DFT results

Within r²SCAN+rVV10, a Sb-for-Ge substitution (next to 4 Si) in SnSi2Ge3 (P3m1) (1 in every 12 substituted) (remark: doubtful: it includes the strain energy of another functional's geometry) is found to have a substitution energy of 0.90 eV.

A Zr-for-Sr substitution in SrAg2 (Imma) (1 in every 8 substituted) was studied in r²SCAN, where its substitution energy equals 2.20 eV.

Within PET-OMat-S+D3(BJ) (machine-learned potential), Al substituting for Si (site 2 of 3) in PbSiC2 (P3m1) (1 in 9) is found to have a substitution energy of 0.11 eV.

Within r²SCAN, Ba substituting for K (6-fold site) in K3GaO3 (C2/m) (1 in 12) (remark: doubtful: it includes the strain energy of another functional's geometry) is found to have a substitution energy of 0.14 eV.